Computed values

- bare (0001)-oriented titanium surface, ordered monolayer of the phosphonic acid C10H6F17O3P (R-PO(OH)2 → RPO3H* + ½ H2, R = 1H,1H,2H,2H-perfluorodecyl): rev-vdW-DF2 (remark: not checked against measurements; r2SCAN+rVV10's magnetism here may be an artefact; a small difference, which magnifies errors; at one density or more, a packing with broken molecules is lower, so the layer may not last; at one density or more, without spin, though the layer may be magnetic; at one density or more, a packing that reacted further is lower, so the layer may not last) reaction energy per additional molecule as coverage goes from 2.69 to 3.37 nm⁻² (negative if favourable) -4.3 eV
- bare AlN(10-10), ordered monolayer of the phosphonic acid C11H26NO3P (R-PO(OH)2 → RPO3H* + H*, R = 11-aminoundecyl, H* on a surface anion): BEEF-vdW on rev-vdW-DF2 geometries (remark: not checked against measurements; a small difference, which magnifies errors; at one density or more, protons moved, so the layer isn't quite the equation's product) reaction energy per additional molecule as coverage goes from 2.59 to 3.24 nm⁻² (negative if favourable) -7.1 eV